Calculated properties

PET-OMat-S (machine-learned potential) predicts that ScAgNiGa in No. 164 has a lowest optical phonon at the zone centre (negative if imaginary) of 75.58 cm⁻¹.
DFT (r2SCAN) gives SrRh2Se6 in No. 162 a lowest optical phonon at the zone centre (negative if imaginary) of -43.45 cm⁻¹.
PET-OMat-S (machine-learned potential) predicts that Ti3MoCo4 in No. 166 has a lowest optical phonon at the zone centre (negative if imaginary) of 124.3 cm⁻¹.
SevenNet-0 (machine-learned potential) gives Na3LiO4 in Amm2 a lowest optical phonon at the zone centre (negative if imaginary) of 20.30 cm⁻¹.
PET-OMat-S+D3(BJ) (machine-learned potential) predicts that Cs5AgAs2 in R-3m has a lowest optical phonon at the zone centre (negative if imaginary) of 30.59 cm⁻¹.
PET-OMat-S (machine-learned potential) predicts that Ce2Cu2Cd in No. 71 has a lowest optical phonon at the zone centre (negative if imaginary) of 73.04 cm⁻¹.
DFT-PBEsol gives Co4PdNi in No. 187 a lowest optical phonon at the zone centre (negative if imaginary) of 75.35 cm⁻¹.
PET-OMAD-S (machine-learned potential) predicts that La2AgPb in No. 225 has a lowest optical phonon at the zone centre (negative if imaginary) of 56.15 cm⁻¹.